Computed values

* Ga4Zn (P4/nbm, tetragonal): WC electronic density of states near the Fermi level (within about 0.2 eV) 0.350 states/eV per atom
* TaFeP2I2 (P-6m2, hexagonal), (0001) plane strained biaxially by +1.6%: LDA electronic density of states near the Fermi level (within about 0.2 eV) 0.684 states/eV per atom, spin polarization ratio near the Fermi energy -32.77 %, maximum spin magnetic moment on a single atom 1.216 μB